Pd₅AuCu₈ (Amm2), under 10 GPa pressure / DFT (r2SCAN) / a-axis length 3.971 Å / b-axis length 3.973 Å / c lattice constant 22.21 Å / density 11.72 g/cc / mean NN distance 2.472 Å / shortest center-to-vertex distance in the Cu coordination polyhedron 2.402 Å
Zr4ZnC2Bi (P-6m2) / DFT (r2SCAN) / a-axis length 3.393 Å / c lattice constant 14.38 Å / density 7.682 g/cc / mean NN distance 2.503 Å / shortest center-to-vertex distance in the Bi coordination polyhedron 3.143 Å / maximum first-shell bond length around bismuth 3.393 Å